DFT results

- Hf4Ta2Sn3C4 [P63/mmc], (0001) surface: r2SCAN electron work function 5.06 eV
- Ir2Si [P2/m], (100) surface: r2SCAN electron work function 4.94 eV
- tetragonal SmPt3Ge(100) surface [P4/nmm, #129]: r2SCAN electron work function 4.24 eV
- La2NTe [P4/nmm], (001) surface: r2SCAN electron work function 1.67 eV
- Zr8O3N2 [C2/m], (310) surface: r2SCAN electron work function 3.10 eV
- rhombohedral ScTi6Ru7(3-2-12) surface [R-3, #148]: r2SCAN electron work function 4.43 eV
- orthorhombic La6Rh5(011) surface [Pnnm, #58]: r2SCAN electron work function 2.73 eV
- orthorhombic Zr2InC(010) surface [Cmcm, #63]: r2SCAN electron work function 4.59 eV
- monoclinic Ta17C9N10(010) surface [C2/m, #12]: r2SCAN electron work function 3.33 eV
- TcP [Pnma], (102) surface: r2SCAN electron work function 5.06 eV
- orthorhombic YNiGa(210) surface [Pnma, #62], NSP calculation: r2SCAN electron work function 3.44 eV
- orthorhombic ErRh3Be2(101) surface [Imma, #74]: PBEsol electron work function 4.44 eV
- tetragonal Y3As2O(111) surface [P4/nmm, #129]: r2SCAN electron work function 3.26 eV
- Heusler Co2HfGa(331) surface: r2SCAN electron work function 3.83 eV
- tetragonal LiTa3Ru4(102) surface [I4/mmm, #139]: r2SCAN electron work function 3.96 eV
- monoclinic BaCuN(11-1) surface [C2/c, #15]: r2SCAN+rVV10 electron work function 1.93 eV
- Ti2CoPd5 [Pmmm], (111) surface: r2SCAN electron work function 4.47 eV
- orthorhombic Ta2FeOsAl2(110) surface [Cmcm, #63]: r2SCAN electron work function 4.28 eV
- ThTc [Cmcm], (010) surface: r2SCAN electron work function 3.09 eV
- cubic PtAlSi(110) surface [F-43m, #216]: r2SCAN electron work function 4.80 eV
- Hf2AlN MAX phase(10-11) surface: r2SCAN electron work function 3.97 eV
- orthorhombic VMo2B4(150) surface [Immm, #71]: r2SCAN electron work function 4.69 eV
- orthorhombic La6AgSb5(010) surface [Cmcm, #63]: r2SCAN electron work function 3.83 eV
- cubic Hf3Pt(210) surface [Pm-3n, #223]: r2SCAN electron work function 3.85 eV